First-principles data

Y2CoSn6 [#65], compare: mixture / PBEsol against the same mixture relaxed again / energy in PBEsol above the mixture of its competing phases: -29 meV per atom
Zr4CoCu [#124], compare: mixture / PBEsol against the same mixture relaxed again / energy in PBEsol above the mixture of its competing phases: -51 meV per atom
LaPdSb2 [#129], compare: mixture / PBEsol against the same mixture relaxed again / energy in PBEsol above the mixture of its competing phases: -20 meV per atom